With GGA-PBEsol, we obtain for neutral V_{N} (site 7 of 8) in trigonal Sc4InGa3N8 (space group #156) (48-atom cell) (remark: doubtful: the moment doesn't fit the electron count, so bands are partly filled on this k-mesh) a theoretical widest gap near the Fermi level of 1.134 eV and a theoretical gap between filled and empty levels of 0.000 eV.